BEEF-vdW run on InAlWO6 (space group P-31c, No. 163) finished: average volume per atom = 11 A^3/atom
PET-OMAD-S (machine-learned potential) run on Ti4MoV3C4 (space group R3m, No. 160) finished: average volume per atom = 12 A^3/atom
DFT-LDA run on Sc2InTe2S2 (space group C2/m, No. 12) finished: mean density of states in a window of roughly ±0.4 eV centred on EF = 0.332 states/eV per atom, highest zone-center phonon frequency of the computed cell = 317.6 cm-1
HSE run on HfZrMoRh (space group P4mm, No. 99) finished: C13 = 109.4 GPa, C33 = 297.9 GPa, C44 = 54.32 GPa, VRH Poisson's ratio = 0.370, longitudinal acoustic velocity (polycrystalline average) = 4.711 km/s, vt (polycrystal) = 2.140 km/s
AM05 run on Sr2Cu2MgO2S2 (space group I4/mmm) finished: effective mass of electrons = 0.25 m_0
PET-OMat-S (machine-learned potential) run on Ba2InPO6 (space group Fm-3m), +0.75% biaxial strain in the (001) plane (remark: without LO-TO splitting) finished: highest phonon wavenumber at q = 0 (without LO–TO splitting) = 678 cm-1
r²SCAN run on Lu2InSn3O6 (space group C2/m) finished: elastic Debye temperature θD = 333.1 K
rSCAN run on Ta5NbC6 (space group P-62m, No. 189) (remark: doubtful: it includes the strain energy of another functional's geometry) finished: mixing enthalpy with respect to P-62m TaC and P-62m NbC = -13.41 meV atom⁻¹
GGA-PBEsol run on AlB4P3As2 (space group R3m, No. 160), pressure: 6 GPa finished: lowest q = 0 optical phonon frequency ν_opt (minus sign if imaginary) = 76.91 cm-1
r2SCAN+D3(BJ) run on TiSnPtS6 (space group R3, No. 146), pressure: 8 GPa finished: average volume per atom = 18 A^3/atom
r2SCAN+D4 run on ZnAlBO4 (space group I-4, No. 82), +1.6% biaxial strain in (001), no Poisson relaxation finished: lowest q = 0 optical phonon frequency ν_opt (minus sign if imaginary) = 177.3 cm-1, direction-averaged optical dielectric constant = 2.981, static refractive index n(0) averaged over directions = 1.726, ne − no = -0.011
rev-vdW-DF2 run on TiMoSe2Te2 (space group P-6m2, No. 187) (remark: without LO-TO splitting) finished: highest phonon wavenumber at q = 0 (without LO–TO splitting) = 320 cm-1
r²SCAN run on HfZr5In3N3 (space group Cm) finished: formation enthalpy = -1.2 eV per atom
r²SCAN run on Cu2PS4 (space group I-42m, No. 121), +2.4% biaxial strain in (001), no Poisson relaxation finished: calculated band-gap energy = 0.0 eV
GGA-PBEsol run on Mg2NiO3 (space group P-3m1, No. 164) finished: net magnetization = 0.3 Bohr magnetons per atom
MS0 run on Mg2Zn2STe3 (space group Pmm2, No. 25) finished: formation enthalpy = -0.8 eV per atom